DFT results

monoclinic WLuSr$_{2}$O$_{6}$ [C2/m]
functional: r2SCAN+U shifted to the HSE06 gap
refractive index for 589 nm light polarised at an angle of 14° to the a-axis: 2.19
589 nm refractive index along an indicatrix axis inclined at 17° to b: 2.22
n(589 nm) nearly ⊥ ab: 2.24

monoclinic NiCu$_{2}$F$_{6}$ [C2/c]
functional: r2SCAN+U shifted to the HSE06 gap
589 nm refractive index for polarization 10° off the c-axis: 1.52
refractive index for 589 nm light polarised at an angle of 30° to the a-axis: 1.63
refractive index at 589 nm for light polarized along b: 1.66

rhombohedral NbBa$_{3}$KO$_{6}$ [R$\bar{3}$c]
functional: r2SCAN shifted to the HSE06 gap
refractive index at 589 nm (E ⊥ c): 2.03
n$_{c}$(589 nm): 2.00

monoclinic U$_{2}$TlK$_{3}$Te$_{6}$ [C2/m]
functional: r2SCAN+rVV10 shifted to the HSE06 gap
589 nm refractive index for polarization 28° off the c-axis: 2.64
589 nm refractive index along an indicatrix axis inclined at 40° to b: 3.09
589 nm refractive index along an indicatrix axis inclined at 50° to b: 3.12

C8H20Cl4MoO2 [P21/c]
functional: r2SCAN+rVV10 shifted to the HSE06 gap
refractive index at 589 nm for light polarized along b: 1.74
589 nm refractive index for polarization 49° off the c-axis: 1.75
refractive index for 589 nm light polarised at an angle of 19° to the a-axis: 1.79

monoclinic IrCd$_{2}$Na$_{2}$O$_{6}$ [C2/m]
functional: r2SCAN shifted to the HSE06 gap
refractive index at 589 nm for light polarized along b: 3.44
589 nm refractive index for polarization 4° off the c-axis: 2.66
refractive index at 589 nm nearly parallel to a*: 4.18

monoclinic Zn$_{3}$Mn$_{3}$As$_{4}$O$_{16}$ [P2$_{1}$/c]
functional: r2SCAN+U shifted to the HSE06 gap
n(589 nm) for E ⊥ bc: 1.80
refractive index at 589 nm for light polarized along b: 1.84
n$_{c}$(589 nm): 1.85

rhombohedral MgCaTl$_{2}$Br$_{6}$ [R$\bar{3}$]
functional: r2SCAN shifted to the HSE06 gap+SOC
refractive index at 589 nm (E ⊥ c): 2.06
n$_{c}$(589 nm): 2.01

rhombohedral PuPbCl$_{6}$ [R$\bar{3}$]
functional: r2SCAN+rVV10 shifted to the HSE06 gap
refractive index at 589 nm (E ⊥ c): 2.06
n$_{c}$(589 nm): 2.13

trigonal PtMnBaO$_{6}$ [P312]
functional: r2SCAN shifted to the HSE06 gap
refractive index at 589 nm (E ⊥ c): 1.13
n$_{c}$(589 nm): 2.11

rhombohedral tin selenide [R3m]
functional: r2SCAN+rVV10 shifted to the HSE06 gap
refractive index at 589 nm (E ⊥ c): 5.18
n$_{c}$(589 nm): 5.33
lab value: SnSe (orthorhombic distorted rock salt, Pnma): refractive index = 3.9 (300 K)

monoclinic HfCuLiSe$_{3}$ [P2$_{1}$/m]
functional: r2SCAN shifted to the HSE06 gap
589 nm refractive index for polarization 33° off the c-axis: 3.01
refractive index for 589 nm light polarised at an angle of 48° to the a-axis: 3.40
refractive index at 589 nm for light polarized along b: 3.67